First-principles data

When SnSiC₂ (R3m) (biaxially strained by +1.6% in the (0001) plane) is calculated with GGA-PBEsol (remark: without LO-TO splitting), the highest-frequency Γ mode without LO–TO splitting is 794 cm⁻¹.
We ran vdW-DF-C09 on CsCl-type AgLi (-2% uniaxial strain parallel to [110]) and found that its lowest Γ-point phonon frequency excluding acoustic modes (imaginary reported as negative) is 332.0 cm⁻¹.